Q: What does vdW-DF-C09 give for LuLiS₂ (space group R3̄m, rhombohedral)?
A: The volume is 18.8 Å3/atom.

Q: What does HISS give for Zn₂AuMg (space group P4/mmm, tetragonal)?
A: The theoretical band gap is 0.00 eV.

Task: estimate the GGA-PBEsol result for ordered Cs₁.₅K₀.₅Te (space group P4̄m2, tetragonal) (remark: without LO-TO splitting).
Answer: maximum zone-center phonon frequency (no LO-TO splitting) 91 1/cm

Task: estimate the PET-OMAD-S+D3(BJ) (machine-learned potential) result for SnTiZrS₆ (space group P3m1, trigonal) (+2% [112̄0] uniaxial strain, lateral dimensions fixed).
Answer: min. optical phonon freq. at Γ (imag. as negative) 32.42 1/cm